ωB97X-D3(BJ) gives the gas-phase insertion WBr5 + SiH2 → W(SiH2Br)Br4 a bond length r(W–Br) (reactant 1, reacting bond) of 2.39 angstrom, a Mayer bond order (MBO) of the reactive W–Br bond in the first reactant of 1.20 and a W Hirshfeld charge (first reactant) of 0.39 e.
PBE0-D3(BJ) predicts that gaseous WOBr has a W-Br bond length (central atom to ligand) of 2.437 angstrom, a W-O bond length (central atom to ligand) of 1.68 angstrom, an IAO partial charge of the central W atom of 0.96 e and a Bader charge of the central W atom of 1.46 e.
PBE0-D3(BJ) gives gaseous WBr3 a W-Br bond length (central atom to ligand) of 2.380 angstrom, an IAO partial charge of the central W atom of 0.83 e and a QTAIM charge on the central W of 1.43 e.
ωB97X-D3(BJ) gives the gas-phase WBr5 + CH3 abstraction product complex before separation into WBr4 and CH3Br (S = 1) a r(W–Br) of the scissile bond of 2.71 angstrom, a W-Br MBO (bond broken on reaction) of 0.42, a C–Br distance (bond formed in the reaction) of 1.93 angstrom and a Mayer bond order of the new C–Br bond made by the reaction of 0.97.